Crystal  Space group  System  Theory  Calculated band gap [eV]
(100) LuAlSi surface  Cmcm  7.9 Å slab  PBEsol  0.00